Computed values

At the DFT-r2SCAN level, Ag2BaMg4 (space group P42/mnm, tetragonal) shows a magnitude of e²qQ/h at the Mg site of 4.44 MHz, a Mg NQR frequency ν_NQR (highest line) of 1.29 MHz, an electric field gradient Vzz at Ag of 9.32 ×10²¹ V/m² and an EFG asymmetry parameter η at the Ag site of 0.08.
According to r2SCAN+rVV10, Si2Te (space group Cmcm, orthorhombic) has a g(EF) of 0.075 per eV per atom.
At the DFT-r2SCAN level, chromium tetraboride (space group Pnnm, orthorhombic) shows an occupation n_3d per Cr atom of 5.2, a mean energy of the filled chromium 3d states measured from the Fermi level of -3.02 eV, an occupation n_2p per B atom of 2.4 and a mean energy of the filled boron 2p states measured from the Fermi level of -5.71 eV.
At the DFT-r2SCAN level, MnNa2Rh2Se6 (space group C2/m, monoclinic) shows an electric field gradient Vzz at Na of -0.31 ×10²¹ V/m², an EFG asymmetry parameter η at the Na site of 0.18, a magnitude of e²qQ/h at the Na site of 0.790 MHz, a Na NQR frequency ν_NQR (highest line) of 0.397 MHz, an electric field gradient Vzz at Mn of 1.80 ×10²¹ V/m² and an EFG asymmetry parameter η at the Mn site of 0.93.
According to DFT-r2SCAN, Nb4VW3 (space group Pmmm, orthorhombic) has a shortest Nb–W distance of 2.76 Å and a shortest Nb–V distance of 2.79 Å.
At the DFT-r2SCAN level, CrMnS4Zn (space group Imma, orthorhombic) shows a shear elastic modulus of 31.8 GPa, a Young's modulus E of 85.2 GPa, a Poisson's ratio of 0.34, a mass density of 3.93 g/cm³, an inverse volume compressibility of 89.4 GPa and a universal elastic anisotropy index of 1.7.
At the DFT-r2SCAN level, PdSc3Te2Zr3 (space group P-62m, hexagonal) shows a spectral extent of optical hyperbolicity of 0.00 eV and an average interband ε₂ between 800 and 2500 nm of 35.
At the r2SCAN+rVV10 level, Hg2SnGeAs4 (space group I-4) shows a shear elastic modulus of 27.6 GPa, a Young's modulus E of 71.9 GPa, a Poisson's ratio of 0.30, a mass density of 6.98 g/cm³, an inverse volume compressibility of 61.0 GPa and a universal elastic anisotropy index of 0.76.